Computed values

When NaCuH2S2 (space group Pm) is calculated with SCAN, the harmonic mean of the directional hole effective masses is 0.676 m_e.